Calculated properties

With BLYP, we obtain for CFe2 [I4/mcm] (at 8 GPa) a density of states within about 0.2 eV of the Fermi energy of 0.813 states/eV per atom, a spin polarisation in the vicinity of the Fermi level of -32.63 % and a largest atomic spin magnetic moment of 1.686 μ_B.

With LDA, we obtain for Al4Cu3GeLa2 [P-4m2] a density of states within about 0.2 eV of the Fermi energy of 0.428 states/eV per atom.

Calculations on Cr2Ru [Fd-3m] (at 3 GPa) with LDA yield a density of states within about 0.2 eV of the Fermi energy of 0.762 states/eV per atom.

Calculations on CaF6In [Fm-3m] with PBEsol (remark: doubtful: the average over energy may be far from the value at the Fermi level itself, and can even change the other way) yield a density of states within about 0.2 eV of the Fermi energy of 1.689 states/eV per atom.

Calculations on tetragonal BMo2 [I4/mcm] with mBEEF yield a density of states within about 0.2 eV of the Fermi energy of 0.651 states/eV per atom.

With AM05, we obtain for MoRu2 [C2/m] a density of states within about 0.2 eV of the Fermi energy of 0.830 states/eV per atom.

Calculations on CoO6Pb2Sb [Fm-3m] with mBEEF yield a density of states within about 0.2 eV of the Fermi energy of 0.512 states/eV per atom, a spin polarisation in the vicinity of the Fermi level of -99.14 % and a largest atomic spin magnetic moment of 2.973 μ_B.

With PBEsol, we obtain for CoSi2 [P6/mmm] a density of states within about 0.2 eV of the Fermi energy of 0.963 states/eV per atom, an average electron speed at the Fermi level of 3.681 10⁵ m/s and a total-energy difference E − E_I4/mcm of 702.5 meV per atom.

Calculations on AlMgPt2 [P4/mmm] (+0.5% uniaxial strain along [001]) with r2SCAN yield a density of states within about 0.2 eV of the Fermi energy of 0.260 states/eV per atom, an average electron speed at the Fermi level of 7.984 10⁵ m/s, an energy difference ΔE with respect to the unstrained lattice of 0.136 meV per atom and a uniaxial stress σ (positive in tension) of 0.707 GPa.

Calculations on Pt6TiY [P4/mmm] (+3.38% shear strain between [110] and [001]) with r²SCAN+SOC yield a density of states within about 0.2 eV of the Fermi energy of 0.490 states/eV per atom, an energy difference ΔE with respect to the unstrained lattice of 6.173 meV per atom and a τ_shear of 3.654 GPa.

With PBEsol, we obtain for Ag3AlLa2Sn4 [P-4m2] a density of states within about 0.2 eV of the Fermi energy of 0.262 states/eV per atom.

With LDA, we obtain for As2La2O2TiZn [P-4m2] (+1.5% uniaxial strain along [100]) a density of states within about 0.2 eV of the Fermi energy of 0.547 states/eV per atom.